- saddle point for the gas-phase SiHCl₂F + HF → SiHClF₂ + HCl protonolysis reaction, singlet pathway: ωB97X-D3(BJ) Si-Cl distance (breaking bond) 2.34 Å, Si-Cl Mayer bond order (breaking bond) 0.74, H-F distance (breaking bond) 1.05 Å, H-F Mayer bond order (breaking bond) 0.61, Si-F distance (forming bond) 1.89 Å, Si-F Mayer bond order (forming bond) 0.57
- transition structure for formation of AlH₃ and SiH₃Cl via gas-phase ligand exchange of AlH₂Cl with SiH₄, singlet pathway: ωB97X-D3(BJ) Si-Cl distance (forming bond) 2.36 Å, Si-Cl Mayer bond order (forming bond) 0.60
- gas-phase ligand-exchange reaction SiH₂I₂ + SnCl₄ → SiHClI₂ + SnHCl₃: ωB97X-D3(BJ) Si-Cl distance (new bond in the first product) 2.03 Å, Si-Cl Mayer bond order (new bond in the first product) 1.21, Hirshfeld charge on the Si in the first product 0.25 e, Sn-H distance (new bond in the second product) 1.69 Å, Sn-H Mayer bond order (new bond in the second product) 0.91, Hirshfeld charge on the Sn in the second product 0.55 e
- saddle point for the gas-phase SiCl₄ + HBr → SiBrCl₃ + HCl protonolysis reaction, singlet pathway: ωB97X-D3(BJ) Si-Cl distance (breaking bond) 2.33 Å, Si-Cl Mayer bond order (breaking bond) 0.69, H-Br distance (breaking bond) 1.85 Å, H-Br Mayer bond order (breaking bond) 0.30, Si-Br distance (forming bond) 2.50 Å, Si-Br Mayer bond order (forming bond) 0.74
- intermediate in the aqueous cleavage of the Si-Cl bond of Si(SiH3)3-Cl (a cluster model of silicon after a halogen's etch) by water, 2 further explicit waters, in pure water, associative path; at this point: adduct: B3LYP-D4/C-PCM Si-Cl distance (bond to the leaving group) 2.550 Å, Si-O distance (new bond) 1.914 Å, angle between the new bond and the bond to the leaving group 179 degrees